Simulation summary

PBEsol predicts that gallium at the carbon position (GaC) in dolomite-type SrMgC2O6 (1 in 8) has a total spin moment ms of the cell of 1 μB and a maximum local spin moment of 0.142 μB.

PBEsol predicts that neutral antisite titanium on the strontium sublattice (TiSr) in monoclinic ordered SrZr0.5Ti0.5O3 in C2/m, monoclinic (30-atom cell) has a total spin moment ms of the cell of 1.999 μB and a maximum local spin moment of 0.589 μB.

PBEsol gives silver at the platinum position (AgPt) (next to 4 Au and 8 Pt) in tetragonal Pt6AuIn in P4/mmm, tetragonal (1 in 24) a density of states within about 0.4 eV of the Fermi energy of 0.845 states/eV per atom.

PBEsol predicts that monoclinic ordered FeSc2Si0.5Ge1.5 in Cm, monoclinic has a formation energy per atom of -0.70 eV per atom.

HSE06 gives the (010) surface of HfW3C4 in C2/m (4.7 Å film) a vacuum work function of 4.44 eV.

SCAN+rVV10 predicts that monoclinic HfTa4VC4 in P2/m, monoclinic has a density of states within about 0.4 eV of the Fermi energy of 0.319 states/eV per atom.

LDA predicts that gallium at the aluminum position (GaAl) in L12 titanium trialuminide (1 in 48) has a density of states within about 0.4 eV of the Fermi energy of 0.546 states/eV per atom.

r²SCAN gives a neutral W vacancy in W3Mo3Al2 in R32 (32-atom cell) a density of states within about 0.4 eV of the Fermi energy of 0.494 states/eV per atom.